Crystal	Space group	Functional	E_f [eV/atom]
In₂C₃N₆	R32, rhombohedral	PET-MAD-S 1.6 (machine-learned potential)	0.0
Mg4CuAg3Al4	P2/m	SevenNet-0 (machine-learned potential)	-0.2
Sr₂CaZn	P4mm, tetragonal	r2SCAN+rVV10	-0.1
CoNi3Cu8	P-3m1	r2SCAN	0.0
Na4AgI5	Immm	vdW-DF3-opt1	-1.3
AgNiIn₂Bi₂	F222, orthorhombic	PBEsol	0.0
Au₄AgIn	C2/m, monoclinic	r2SCAN	-0.1
Pt₄Hg	R3̄m, rhombohedral	HSE06	0.0
AgInSn₂	P4/mmm, tetragonal	r2SCAN	0.1
Ba₂ZrTaO₆	Fm3̄m, cubic	r2SCAN	-3.4
Pb₅S₂Se₃	Immm, orthorhombic	r2SCAN	-0.7
LiInS₂ (lithium thioindate)	P3̄m1, trigonal	r2SCAN	-1.1